* FrNiAlF6 (Imma): r2SCAN+U magnitude of the spin contribution to the nickel magnetic moment in the presence of SOC 1.75 Bohr magnetons
* Ce2Ni3Os (R-3m): r2SCAN meta-GGA cerium 5d density of states at the Fermi energy per eV per cerium atom 0.50, cerium 4f density of states at the Fermi energy per eV per cerium atom 1.38, nickel 3d density of states at the Fermi energy per eV per nickel atom 0.51, osmium 5d density of states at the Fermi energy per eV per osmium atom 0.36
* Yb3Ge8 (P-1): r2SCAN meta-GGA imaginary part of the interband dielectric function at 3 eV 23, imaginary part of the interband dielectric function at 5 eV 9.1
* LaYPdCu (Amm2): r2SCAN meta-GGA ratio of absorption cross-section to particle volume for a small sphere suspended in water at wavelengths of 400 to 700 nm 23 μm²/μm³, ratio of absorption cross-section to particle volume for a small sphere suspended in water at wavelengths of 700 to 1350 nm 7.1 μm²/μm³